Computed values

formula, system, functional, remark, elastic constant C11 [GPa], elastic constant C12 [GPa], elastic constant C13 [GPa], elastic constant C33 [GPa], elastic constant C44 [GPa]
Be-Sn co-doped wurtzite AlN with 12.5% Be and 12.5% Sn on the cation sites, "zero pressure, one Al36Be6Sn6N48 SQS, single-domain state", DFT (LDA), not checked against measurements, 361, 133, 111, 338, 103